Computed values

Q: What does r²SCAN give for W4Mo3 (space group C2/m)?
A: The N(E) within ~0.4 eV of E$_{F}$ is 0.493 states/eV per atom.

Q: What does SCAN give for Mo$_{\mathrm{W}}^{0}$ (site 1 of 2) in ordered W$_{0.8}$Mo$_{0.2}$Si$_{2}$ (space group Immm) (30-site supercell)?
A: The N(E) within ~0.4 eV of E$_{F}$ is 0.091 states/eV per atom.

Task: estimate the BEEF-vdW result for As$_{\mathrm{Co}}$ in Co$_{2}$HfSi$_{2}$ (space group I4/mmm) (1/10 substitution).
Answer: substitutional energy 3.33 eV

Task: estimate the HSE06 result for the (10-10) surface plane of ScAg$_{2}$InO$_{4}$ (space group P-3m1) (11.2-Å-thick slab).
Answer: calculated bandgap 2.00 eV